orthorhombic CsBeI3 in Immm was studied in r²SCAN+rVV10, where its magnetic moment equals 0.00 μB per atom.